Calculated properties

Calculations on CH₃CH(CH₃)OH(ads) on Ru(0001) at a preadsorbed DMBD coverage of 1.3 nm⁻² (1.59 nm² cell, dmbd: 2,3-dimethylbutadiene) with rev-vdW-DF2 (remark: this method missed its lab check on clean surfaces; the clean surface's cell may differ in width) yield a weakening of adsorption relative to the clean surface (positive if weaker) of 0.10 eV.
With RPBE//rev-vdW-DF2, we obtain for C2H5 adsorbed on Mo(110) precovered with 2.9 (CH3)3CN per nm² (1.75 nm² cell) (remark: the same calculation in rev-vdW-DF2 missed its lab check on clean surfaces; the clean surface's cell may differ in width) a weakening of adsorption relative to the clean surface (positive if weaker) of 0.76 eV.
With rev-vdW-DF2, we obtain for O₂ on Rh(111) with 1.3 hfac nm⁻² preadsorbed (1.57 nm² cell, hfac: hexafluoroacetylacetonate) (remark: this method missed its lab check on clean surfaces; an adsorbed state may be short-lived; the clean surface's cell may differ in width) a weakening of adsorption relative to the clean surface (positive if weaker) of -0.01 eV.
Calculations on HI on Me-amd-precovered Ir(111) (2.5 Me-amd/nm²) (1.61 nm² cell, Me-amd: N,N'-dimethylacetamidinate) with RPBE//rev-vdW-DF2 (remark: the same calculation in rev-vdW-DF2 missed its lab check on clean surfaces; an adsorbed state may be short-lived; the clean surface's cell may differ in width; it binds differently on the clean surface) yield a weakening of adsorption relative to the clean surface (positive if weaker) of 0.10 eV.